DFT results

B at the (11-21)[1-100] symmetric tilt grain boundary of hcp Ru (most stable interstitial site, solute coverage of 1 atom per 0.84 nm²) was studied in r²SCAN (remark: this method missed its lab check), where its segregation energy from an interstitial site in bulk Ru (negative if bound) equals -0.35 eV.